DFT results

Compound & Space group & Case & Method & Remark & Result \\
\hline
F₂Mg & #152 & O replacing F (O_F), 16.7% O & HSE06@PBE & - & calculated gap between filled and empty levels 3.801 eV; net spin moment of the cell 1 μB; largest spin moment on one atom 0.520 μB \\
In3NP2 & Pm & O substituting for N (site 2 of 2), 1 in 4 & DFT (LDA) & - & calculated gap between filled and empty levels 0.000 eV \\
Sn7ZnO8 & Pmm2 & N substituting for O (site 6 of 6), 12.5% N & DFT (LDA) & - & calculated gap between filled and empty levels 0.000 eV \\
ordered ZrS₁.₅Se₀.₅ & #156 & neutral vacancy on the S sublattice (V_S) (site 2 of 3), 24-atom cell & DFT (LDA) & doubtful: the moment doesn't fit the electron count, so bands are partly filled on this k-mesh & calculated gap between filled and empty levels 0.000 eV \\
AlInS₃ & #161 & Sb replacing S (Sb_S), 1 in 18 & DFT-PBE & - & calculated gap between filled and empty levels 0.000 eV \\
ordered In₀.₄Ga₀.₆Sb & #5 & - & PW91 & - & calculated gap between filled and empty levels 0.000 eV \\
Al₂Ga₃InSb₆ & #156 & Hg replacing Al (Hg_Al) (site 1 of 2), 16.7% Hg & DFT-PBEsol & - & calculated gap between filled and empty levels 0.000 eV \\
Ge₃Si₂Sn & #8 & B replacing Si (B_Si) (site 2 of 3), 1 in 12 & DFT-PBE & - & calculated gap between filled and empty levels 0.000 eV \\
ordered In₀.₇₅Ga₀.₂₅Se & #156 & - & DFT (LDA) & - & calculated gap between filled and empty levels 0.166 eV \\
Cd₃Se₃TeZn & #156 & Bi replacing Te (Bi_Te), 1 in 4 & DFT-PBEsol & doubtful: the moment doesn't fit the electron count, so bands are partly filled on this k-mesh & calculated gap between filled and empty levels 0.000 eV \\
AsGa₆P₂Sb₃ & #6 & neutral vacancy on the Ga sublattice (V_Ga) (site 1 of 6), 24-atom cell & DFT-PBEsol & - & calculated gap between filled and empty levels 0.000 eV \\
Ge5Si & R3 & As substituting for Si (site 2 of 2), 1 in 4 & DFT-r2SCAN & - & calculated gap between filled and empty levels 0.000 eV \\
O₅SbTa & #6 & neutral vacancy on the O sublattice (V_O) (next to 2 Sb and 1 Ta), 28-atom cell & DFT-PBE & - & calculated gap between filled and empty levels 0.717 eV \\
GeRb₂Se₃ & #12 & I replacing Se (I_Se) (site 1 of 3), 16.7% I & optB88-vdW & - & calculated gap between filled and empty levels 0.000 eV \\
InGa4Al3Sb6As2 & Pm & neutral Al vacancy (next to 2 As and 2 Sb), 32-atom cell & DFT-PBEsol & - & calculated gap between filled and empty levels 0.000 eV \\
CGe₃Si₃Sn & #1 & neutral vacancy on the Si sublattice (V_Si) (site 3 of 3), 32-atom cell & DFT-PBE & doubtful: the moment doesn't fit the electron count, so bands are partly filled on this k-mesh & calculated gap between filled and empty levels 0.000 eV \\